{"compound": "indium phosphide", "space_group": "P4/nmm, tetragonal", "system": "atomically thin sheet, 4L", "method": "Vashishta (force field)", "remark": "doubtful: it includes the strain energy of another functional's geometry", "cleavage energy Ecl [J m-2]": 1.7}